- Ag6GeO4(SO4) in I41/amd, No. 141: r2SCAN meta-GGA elastic constant C11 97.6 GPa, elastic constant C12 68.5 GPa, elastic constant C13 70.2 GPa, elastic constant C33 109 GPa, elastic constant C44 26.5 GPa, elastic constant C66 24.8 GPa
- Co2PdRhO6 in R3, No. 146: r2SCAN+U shifted to the HSE06 gap calculated E_onset − Eg 0.13 eV, photon energy hν at the 10 per micron onset of direct absorption 1.95 eV, α_dir(589 nm) 39 per μm, ideal solar cell efficiency η (thickness L = 0.5 μm, direct absorption) 22.5 %
- ordered Zr0.5Ti0.5S2 in P-3m1, No. 164: r2SCAN+rVV10 formation enthalpy -1.62 eV per atom
- Ba3MgSb2O9 in P-3m1: r2SCAN meta-GGA average volume of barium atoms by Bader partitioning 21.2 Å3, average volume of magnesium atoms by Bader partitioning 4.7 Å3, average volume of antimony atoms by Bader partitioning 8.9 Å3, average volume of oxygen atoms by Bader partitioning 13.2 Å3
- TiRhPd in P63/mmc, No. 194: r2SCAN meta-GGA average Bader charge of Ti 1.53 e, average Bader charge of Rh -0.93 e, average Bader charge of Pd -0.60 e
- SrSnTa2O7 in I-4m2, No. 119, tin-119 Mössbauer spectra: r2SCAN meta-GGA Sn isomer shift relative to CaSnO3 or SnO2 4.18 mm/s, Mössbauer quadrupole splitting of tin -0.24 mm/s, Sn-site Vzz 2.87 ×10²¹ V/m², Sn-site field-gradient asymmetry parameter 0.00
- Ni5SnP in P4/mmm, No. 123: r2SCAN meta-GGA average Bader charge of Ni -0.03 e, average Bader charge of Sn 0.52 e, average Bader charge of P -0.37 e
- MgIn12Bi7 in R-3, No. 148: r2SCAN+rVV10 occupied Bi 6p band centre relative to EF -2.66 eV